PBE+rVV10L gives InGaS2 [#187] (ε_biax = +2% in the (0001) plane) a calculated direct band gap of 0.633 eV.

PET-OMat-S (machine-learned potential) gives BaSrW2O8 [#82] an incompressibility of 57 GPa.